DFT results

| compound | space group | case | theory | remark | emission width at 300 K (hole capture at charge +1) [eV] |
|---|---|---|---|---|---|
| rhombohedral barium titanate | R3m | copper in an interstitial position (Cuᵢ) | DFT-HSE06 | a lower state may be missing; this method missed its lab check on levels | 0.76 |